Calculated properties

compound  space group  functional  remark  formation enthalpy [eV atom⁻¹]
Lu2N  R-3m  PET-OMat-S (machine-learned potential)  -  -1.17
rhombohedral ordered Mg₂NCl₀.₅I₀.₅  No. 166  r2SCAN+D4  doubtful: it includes the strain energy of another functional's geometry  -1.17
hexagonal RbTaSe₂  No. 187  r2SCAN  -  -1.02
Ta2NbTiN4  Pmm2  r2SCAN  -  -1.39
orthorhombic CuSbS  No. 62  r2SCAN  -  -0.21
tetragonal La₂Fe₂O₃S₂  No. 139  r2SCAN+rVV10  -  -2.40
SrIn2Se4  I422  r2SCAN  -  -1.17
tetragonal Ru₂CoAl₃  No. 123  PBEsol  -  -0.62